- substitutional carbon on the silicon site in the vicinity of the polar-face 4H-SiC/SiO2 interface, depth 0.8 Å in the 4H-SiC, SiO2 on Si-face (0001), interface 1: DFT-r2SCAN (remark: one site in one model; shallow levels aren't counted; includes a wider rearrangement of the stack) equilibrium defect charge at EF − EV = 0, referenced to the 4H-SiC valence band 2 e, thermodynamically stable charge state with the Fermi level at the 4H-SiC CBM -1 e